First-principles data

CdZnSeTe (P3m1); B3LYP; volume: 30.4 Å³ per atom
La2B3C (Imm2); MS0; volume: 12.6 Å³ per atom
Pt8NiPd (P4/m), +1.6% biaxial strain in the (001) plane; GGA-PBEsol; volume: 14.7 Å³ per atom
MgScIrPt (P4mm); PET-MAD-S 1.6 (machine-learned potential); volume: 16.1 Å³ per atom
KScZr2O6 (Imm2); GGA-PBEsol; volume: 12.8 Å³ per atom
ordered Al0.5In0.5N (Pmc21); GGA-PBEsol; volume: 12.7 Å³ per atom
Ba2AsI (R-3m); r²SCAN; volume: 42.2 Å³ per atom
Mg2EuAs2 (P-3m1); CHGNet 0.3.0 (machine-learned potential); volume: 24.7 Å³ per atom